Formula	Case	Method	Remark	Result
InGaZnO4 (amorphous, low density, 5.24 g/cm³)	Ga atom (bonded to 4 O; 3.70 Å from the defect) at an O vacancy holding one H (charge -1; as H on metal; the missing O was bonded to 1 In and 2 Zn; nearest metals Zn at 1.9 Å, In at 2.4 Å, Zn at 2.8 Å, Ga at 3.2 Å and Ga at 3.4 Å)	LAK on r2SCAN geometries	such values missed their lab check; a learned potential made the glass; metals trap two of the electrons, and in HSE06 such forms are almost never as stable as charge +1	⁷¹Ga NMR quadrupolar coupling parameter C_Q 13.4 MHz
amorphous In-Ga-Zn-O (In:Ga:Zn = 1:3:2)	Ga atom (bonded to 5 O; 3.39 Å from the defect) (the higher in coupling of 2 such) at interstitial H (charge +1; as a hydroxyl; nearest metals Ga at 2.5 Å, Zn at 2.7 Å, In at 2.8 Å, Ga at 3.4 Å and Ga at 3.4 Å)	LAK on r2SCAN geometries	such values missed their lab check; a learned potential made the glass	⁷¹Ga NMR quadrupolar coupling parameter C_Q 15.8 MHz
amorphous In-Ga-Zn-O (In:Ga:Zn = 1:4:1)	Ga atom (bonded to 4 O at 1.81 to 1.89 Å), pristine, quenched model 1	r²SCAN	such values missed their lab check; a learned potential made the glass; the sign means little, as η is near 1	⁷¹Ga NMR quadrupolar coupling parameter C_Q -15.3 MHz; quadrupolar asymmetry 0.91
amorphous In-Ga-Zn-O (In:Ga:Zn = 2:2:1)	Ga atom (bonded to 5 O; 3.96 Å from the defect) at interstitial H (charge -1; as H on metal; nearest metals In at 1.9 Å, In at 2.0 Å, In at 2.2 Å, Zn at 2.9 Å and Ga at 3.2 Å)	LAK on r2SCAN geometries	such values missed their lab check; a learned potential made the glass; usually not the lowest form at this charge	⁷¹Ga NMR quadrupolar coupling parameter C_Q 16.8 MHz
amorphous In-Ga-Zn oxide (In:Ga:Zn = 1:1:2)	Ga atom (bonded to 5 O; to 4 O without the defect; 2.71 Å from the defect) at interstitial H (charge -1; as a hydroxyl; nearest metals Zn at 2.5 Å, Zn at 2.5 Å, Zn at 2.6 Å, Ga at 2.7 Å and In at 2.8 Å)	LAK on r2SCAN geometries	such values missed their lab check; a learned potential made the glass; metals trap two of the electrons, and in HSE06 such forms are almost never as stable as charge +1; includes a lasting rearrangement of the glass	⁷¹Ga NMR quadrupolar coupling parameter C_Q -10.8 MHz
amorphous GaZnO_x (Ga/Zn = 2/1)	Ga atom (bonded to 4 O; 3.14 Å from the defect) at an O vacancy (charge +2; the missing O was bonded to 3 Ga; nearest metals Ga at 2.0 Å, Ga at 2.2 Å, Ga at 2.4 Å, Zn at 3.1 Å and Ga at 3.1 Å)	LAK on r2SCAN geometries	such values missed their lab check; a learned potential made the glass	⁷¹Ga NMR quadrupolar coupling parameter C_Q 17.3 MHz
Ga2O3 in the amorphous phase	Ga atom (bonded to 4 O; 3.28 Å from the defect) at interstitial H (charge +1; as a hydroxyl; nearest metals Ga at 2.4 Å, Ga at 2.5 Å, Ga at 2.7 Å, Ga at 3.1 Å and Ga at 3.3 Å)	r²SCAN	such values missed their lab check; a learned potential made the glass; includes a lasting rearrangement of the glass	⁷¹Ga NMR quadrupolar coupling parameter C_Q -16.1 MHz; quadrupolar asymmetry 0.89
amorphous In-Ga-Zn-O (In:Ga:Zn = 3:1:2)	Ga atom (bonded to 5 O; to 4 O without the defect; 2.45 Å from the defect) at an O vacancy holding two H (charge +2; as one H on metal and a hydroxyl; the missing O was bonded to 2 In and 1 Ga; nearest metals In at 2.1 Å, In at 2.4 Å, Ga at 2.4 Å, Ga at 3.2 Å and Zn at 3.5 Å)	r²SCAN	such values missed their lab check; a learned potential made the glass	⁷¹Ga NMR quadrupolar coupling parameter C_Q -18.3 MHz; quadrupolar asymmetry 0.59
amorphous InGaO_x (In/Ga = 1/2)	Ga atom (bonded to 5 O at 1.89 to 1.99 Å), pristine, quenched model 2	HSE06 on r2SCAN geometries	such values missed their lab check; a learned potential made the glass	⁷¹Ga NMR quadrupolar coupling parameter C_Q -17.6 MHz
amorphous In-Ga oxide (In:Ga = 1:5)	Ga atom (bonded to 4 O; 3.81 Å from the defect) at interstitial H (charge -1; as a hydroxyl; nearest metals Ga at 2.6 Å, Ga at 2.6 Å, In at 2.8 Å, Ga at 3.1 Å and Ga at 3.1 Å)	LAK on r2SCAN geometries	such values missed their lab check; a learned potential made the glass; metals trap two of the electrons, and in HSE06 such forms are almost never as stable as charge +1	⁷¹Ga NMR quadrupolar coupling parameter C_Q -19.7 MHz
amorphous In-Ga-Zn-O (In:Ga:Zn = 1:2:1)	Ga atom (bonded to 5 O; 3.72 Å from the defect) at interstitial H (charge -1; as a hydroxyl; nearest metals Ga at 2.4 Å, In at 2.5 Å, Ga at 3.0 Å, In at 3.3 Å and Ga at 3.3 Å)	LAK on r2SCAN geometries	such values missed their lab check; a learned potential made the glass; metals trap two of the electrons, and in HSE06 such forms are almost never as stable as charge +1; includes a lasting rearrangement of the glass	⁷¹Ga NMR quadrupolar coupling parameter C_Q -21.9 MHz
amorphous In-Ga-Zn oxide (In:Ga:Zn = 10:1:1)	Ga atom (with a share of the trapped electrons; neighbours O at 1.84, 1.85 and 1.94 Å; nearest metal In at 2.81 Å; 2.66 Å from the defect) at interstitial H (charge -1; as a hydroxyl; nearest metals In at 2.6 Å, Ga at 2.7 Å, In at 2.7 Å, In at 2.7 Å and In at 2.8 Å)	LAK on r2SCAN geometries	such values missed their lab check; a learned potential made the glass; it may ionize in a larger cell; metals trap two of the electrons, and in HSE06 such forms are almost never as stable as charge +1	⁷¹Ga NMR quadrupolar coupling parameter C_Q -17.3 MHz; quadrupolar asymmetry 0.78
amorphous Ga-Zn oxide (Ga:Zn = 5:1)	Ga atom (bonded to 5 O at 1.90 to 1.99 Å) (the lower in coupling of 2 such), defect-free, quenched sample 2	HSE06 on r2SCAN geometries	such values missed their lab check; a learned potential made the glass	⁷¹Ga NMR quadrupolar coupling parameter C_Q -14.7 MHz
amorphous In-Ga oxide (In:Ga = 1:1)	Ga atom (bonded to 4 O; to 5 O without the defect; 3.56 Å from the defect) at interstitial H (charge +1; as a hydroxyl; nearest metals In at 2.7 Å, In at 2.7 Å, In at 2.7 Å, Ga at 3.0 Å and In at 3.3 Å)	LAK on r2SCAN geometries	such values missed their lab check; a learned potential made the glass	⁷¹Ga NMR quadrupolar coupling parameter C_Q 15.4 MHz
amorphous In-Ga-Zn oxide (In:Ga:Zn = 3:2:1)	Ga atom (bonded to 4 O at 1.81 to 1.89 Å), defect-free, quenched sample 1	r2SCAN with semicore states	such values missed their lab check; a learned potential made the glass	⁷¹Ga NMR quadrupolar coupling parameter C_Q -15.4 MHz
amorphous Ga-Zn oxide (Ga:Zn = 1:1)	Ga atom (bonded to 4 O at 1.83 to 1.87 Å) (the lower in coupling of 2 such), defect-free, quenched sample 1	r2SCAN with semicore states	such values missed their lab check; a learned potential made the glass	⁷¹Ga NMR quadrupolar coupling parameter C_Q -16.1 MHz
amorphous In-Ga-Zn-O (In:Ga:Zn = 4:1:1)	Ga atom (bonded to 4 O at 1.81 to 1.89 Å), pristine, quenched model 2	r²SCAN	such values missed their lab check; a learned potential made the glass	⁷¹Ga NMR quadrupolar coupling parameter C_Q -12.9 MHz; quadrupolar asymmetry 0.33
amorphous In-Ga-Zn-O (In:Ga:Zn = 2:1:1)	Ga atom (bonded to 4 O; to 5 O without the defect; 3.39 Å from the defect) at interstitial H (charge -1; as H on metal; nearest metals Zn at 1.6 Å, In at 2.1 Å, Ga at 2.7 Å, Zn at 2.8 Å and In at 3.2 Å)	r²SCAN	such values missed their lab check; a learned potential made the glass; usually not the lowest form at this charge	⁷¹Ga NMR quadrupolar coupling parameter C_Q 22.8 MHz; quadrupolar asymmetry 0.19